Computed values

GGA-PBEsol predicts that Mg2Zn3Se3TeS (space group Cm) (remark: doubtful) has a static relative permittivity of 9.3.
GGA-PBEsol predicts that SrBe2P2 (space group P-3m1) (remark: doubtful) has a static relative permittivity of 16.0.
GGA-PBEsol gives AsRhF6 (space group R-3) a static relative permittivity of 17.5.
GGA-PBEsol gives MgAgAs-type TiPtGe ((110) biaxial strain, ε = +1.5%) a static relative permittivity of 24.7.
GGA-PBEsol predicts that NaLi5TePo2 (space group Imm2) has a static relative permittivity of 9.3.
GGA-PBEsol gives BaPb3O4 (space group I4mm) (+1.5% uniaxial deformation along [100], cell otherwise fixed) a static relative permittivity of 18.2.
GGA-PBEsol gives HfSiC2 (space group P3m1) a static relative permittivity of 17.9.
r²SCAN predicts that LaSc2LuO6 (space group P3m1) has a static relative permittivity of 24.3.
GGA-PBEsol predicts that Al2Se2Te (space group I41md) (-4.5% uniaxial deformation along [100], cell otherwise fixed) has a static relative permittivity of 9.1.
r²SCAN predicts that ScPO4 (space group P2/c) has a static relative permittivity of 21.2.
r²SCAN predicts that Zn3SeS2 (space group Cc) has a static relative permittivity of 8.9.
r²SCAN+D3(BJ) gives Sr2ScAuO6 (space group Fm-3m) (on the lattice of Ba2ScAuO6) a static relative permittivity of 44.6.
GGA-PBEsol predicts that HfZr2SiC4 (space group P3m1) ((11-20) biaxial strain, ε = -1.5%) (remark: doubtful) has a static relative permittivity of 22.1.
GGA-PBEsol gives K2Sr2AsP (space group P-4m2) (remark: doubtful) a static relative permittivity of 10.0.
r²SCAN predicts that ZnTe (space group F-43m) (+1.5% shear strain between [110] and [001]) has a static relative permittivity of 10.5. In experiments on unstrained ZnTe (cubic, F-43m), the static permittivity is 10.4 (300 K).
GGA-PBEsol predicts that BeOsGe (space group I4mm) has a static relative permittivity of 38.6.
GGA-PBEsol gives LiCaCoH6 (space group F-43m) a static relative permittivity of 11.2.
r²SCAN gives ScGaAl2N4 (space group Pmm2) ((001) biaxial strain, ε = -1%) a static relative permittivity of 9.7.
r²SCAN predicts that AgMg2AlSe4 (space group I-42m) has a static relative permittivity of 7.4.
GGA-PBEsol gives CaSnF6 (space group P312) a static relative permittivity of 5.6.
r²SCAN predicts that BaTeWO6 (space group P3) has a static relative permittivity of 26.4.
r²SCAN predicts that Sr2AsBr (space group R-3m) ((0001) biaxial strain, ε = +1.2%) has a static relative permittivity of 11.9.
GGA-PBEsol gives Zn4TaPN6 (space group Cm) a static relative permittivity of 12.0.
r²SCAN gives K2SrI4 (space group C2/m) a static relative permittivity of 5.6.